{"compound": "unsupported (011) nanosheet comprising 8 cationic layers of orthorhombic Pca21-ZrO2", "system": "c is the polar axis, positive surface N-doped and negative surface F-doped, each on 1 of its O sites per 38 Å² cell", "method": "r2SCAN+rVV10", "remark": "not checked against measurements; the k-mesh can miss a band edge", "EA (bulk band edge, positive polar face) [eV]": 2.04, "electron affinity of the P− face measured from the bulk EC [eV]": 2.07}
{"compound": "10-cation-layer free-standing (11-20) slab of hexagonal wurtzite ZnO (P63mc)", "system": "surface loading of 3 H2O for every 29 Å² of each face", "method": "one-shot HSE06 on r2SCAN+rVV10 orbitals and geometries", "remark": "not checked against measurements; some molecules are loosely bound and turn easily; sensitive to the arrangement of H; the k-mesh can miss a band edge", "E_vac − E_CBM(bulk) averaged over both faces [eV]": 3.87}
{"compound": "unsupported (001) nanosheet comprising 12 cationic layers of orthorhombic Pca21-HfO2", "system": "polar along c, 1×2 lateral cell, O²⁻ excess on the positive face and equal deficit on the negative face, each 1 per 52 Å²", "method": "r2SCAN+rVV10", "remark": "not checked against measurements; the k-mesh can miss a band edge", "EA (bulk band edge, positive polar face) [eV]": 2.78, "electron affinity of the P− face measured from the bulk EC [eV]": 2.73}
{"compound": "a free-standing (110) film of 8 cation layers cut from tetragonal (P42/nmc) Hf0.5Zr0.5O2", "system": "indexed on a 3.6 × 3.6 × 5.2 Å cell, Hf and Zr in alternate planes, with 2 × (O replaced by 2 F) on each face per 26 Å² cell", "method": "HSE06 on r2SCAN+rVV10 geometries", "remark": "not checked against measurements; it may have no barrier to the lower form; only metastable; the k-mesh can miss a band edge", "electron affinity from the bulk band edge for the surface with the higher vacuum level [eV]": 3.10, "electron affinity from the bulk CBM at the surface with the lower vacuum level [eV]": 3.02}
{"compound": "(001) slab in vacuum with 6 cation layers cleaved from bulk θ-Al2O3 (space group C2/m)", "system": "indexed on a 11.8 × 2.9 × 5.6 Å cell, 2×1 cell, with 2 × (O replaced by NH) on each face per 34 Å² cell", "method": "r2SCAN+rVV10", "remark": "not checked against measurements; sensitive to the arrangement of H; the k-mesh can miss a band edge", "E_vac − E_CBM(bulk) averaged over both faces [eV]": 1.32}
{"compound": "free-standing rutile (P42/mnm) SnO2(100) slab with 5 cation layers", "system": "unpassivated", "method": "one-shot HSE06 on r2SCAN+rVV10 orbitals and geometries", "remark": "not checked against measurements; a one-shot gap may be too wide; the k-mesh can miss a band edge", "depth of the conduction band minimum below the vacuum level, averaged over both faces [eV]": 6.09, "computed VBM–CBM gap (counting any surface states) [eV]": 3.06}
{"compound": "freestanding anatase (I41/amd) TiO2 (101) slab with 3 cation layers", "system": "unpassivated", "method": "r2SCAN+rVV10", "remark": "not checked against measurements; the k-mesh can miss a band edge", "E_vac − E_CBM(bulk) averaged over both faces [eV]": 5.21}
{"compound": "5-cation-layer free-standing (11-20) slab of hexagonal wurtzite AlN (P63mc)", "system": "unpassivated", "method": "HSE06 on r2SCAN+rVV10 geometries", "remark": "not checked against measurements; the k-mesh can miss a band edge", "E_vac − E_CBM(bulk) averaged over both faces [eV]": 1.17}